Computed values

compound & case & method & remark & Gibbs free energy barrier at 80 °C (largest rise from the reactants or any preceding minimum) [kJ mol⁻¹] & common logarithm of the transition-state theory (TST) rate per bond per second in 1 molar etchant at 80 °C \\
\hline
the aqueous oxidation of the Ge-Si bond of GeH(OH)2-SiH3 (a cluster model of SiGe) by HO2⁻ & 3 further explicit waters, etchant at 1 mol/L, multistep oxidation & ωB97M-V/SMD//B3LYP-D4 & this method missed its lab check; the change with temperature is unreliable; ωB97M-V's barriers for Ge and SiGe are far above those from measured etch rates & 40.6 & 6.9 \\